- LiCu2Sn [P63/mmc], compare: mixture: PBEsol volume V from the PBE functional revised for solids (PBEsol) 14.72 A^3/atom, energy of formation ΔE_f (GGA-PBEsol) -0.199 eV/atom